Simulation summary

Q: What does DFT (PBEsol) give for the (11-20) facet of BaLaAu<sub>4</sub> in No. 191 (9.5 Å film)?
A: The γ<sub>surf</sub> is 0.91 J m⁻².